Calculated properties

formula, space group, functional, result
In6I5Br, C2/m, r²SCAN+rVV10, nearest neighbours (In–Br) 3.21 Å; nearest neighbours (In–I) 3.30 Å
ZrHfSc, I4mm, r2SCAN, absorption of a small sphere in water (400 to 700 nm) 19 μm²/μm³; absorption of a small sphere in water (700 to 1350 nm) 6.0 μm²/μm³